r2SCAN+rVV10 gives orthorhombic K2CaBr4 (space group Pbam) a crystal density of 3.09 g cm⁻³, a formation energy ΔE_cp relative to the most competing phases of 3 meV per atom and an energy of cohesion of 3.56 eV/atom.
r2SCAN gives monoclinic Th5N4H8 (space group C2/c) a crystal density of 8.93 g cm⁻³ and an energy of cohesion of 5.15 eV/atom.
r2SCAN+U gives monoclinic V13O33 (space group Cm) a crystal density of 2.86 g cm⁻³ and a formation energy ΔE_cp relative to the most competing phases of 64 meV per atom.
r2SCAN gives triclinic Hf3Ni7 (space group P-1) a crystal density of 11.82 g cm⁻³, a formation energy ΔE_cp relative to the most competing phases of 39 meV per atom, an energy of cohesion of 5.63 eV/atom and a DOS at E_F of 0.60 per eV per atom.
r2SCAN gives orthorhombic Co8Pt16BP3 (space group Pmm2) a crystal density of 15.40 g cm⁻³, a formation energy ΔE_cp relative to the most competing phases of 88 meV per atom, an energy of cohesion of 5.36 eV/atom and a DOS at E_F of 0.48 per eV per atom.
r2SCAN+rVV10 predicts that monoclinic BaSr(O2)2 (space group C2/m) has a crystal density of 5.32 g cm⁻³, a formation energy ΔE_cp relative to the most competing phases of 9 meV per atom and an energy of cohesion of 4.73 eV/atom.
r2SCAN+U gives Na3Dy4Cu24PtO32 (space group Cm) a crystal density of 7.06 g cm⁻³ and a formation energy ΔE_cp relative to the most competing phases of 64 meV per atom.
r2SCAN gives trigonal Ba6NiGe14Si9O54 (space group P3) a crystal density of 4.41 g cm⁻³, a formation energy ΔE_cp relative to the most competing phases of 24 meV per atom and an energy of cohesion of 5.57 eV/atom.
r2SCAN predicts that rhombohedral Ni2SeS (space group R3m) has a crystal density of 6.32 g cm⁻³, a formation energy ΔE_cp relative to the most competing phases of 32 meV per atom, an energy of cohesion of 4.07 eV/atom and a DOS at E_F of 0.34 per eV per atom.
r2SCAN predicts that cubic MgPtTe (space group F-43m) has a crystal density of 8.98 g cm⁻³, a formation energy ΔE_cp relative to the most competing phases of 78 meV per atom, an energy of cohesion of 3.95 eV/atom and a DOS at E_F of 0.13 per eV per atom.
r2SCAN+rVV10 predicts that hexagonal Cs2F (space group P63/mmc) has a crystal density of 3.42 g cm⁻³, a formation energy ΔE_cp relative to the most competing phases of 143 meV per atom, an energy of cohesion of 2.62 eV/atom and a DOS at E_F of 0.41 per eV per atom.
r2SCAN gives tetragonal Li3Zn4NbSe4S4 (space group P-4) a crystal density of 3.87 g cm⁻³, a formation energy ΔE_cp relative to the most competing phases of 90 meV per atom and an energy of cohesion of 3.45 eV/atom.